{"compound": "clean Mo(110)", "system": "surface Mo atom (bonded to 10 Mo, and to S of the adsorbate; level with the adsorbate-free surface's top heavy atom; one of 3 alike) beside reacted COS (split into CO (on Mo) and S (on Mo)), surface coverage 0.89 nm⁻²", "method": "r2SCAN+rVV10", "remark": "other products may be lower", "length of the shortest molybdenum–molybdenum bond [angstrom]": 2.66, "max. Mo-Mo bond distance [angstrom]": 3.32, "surface–adsorbate Mo–S bond length [angstrom]": 2.38}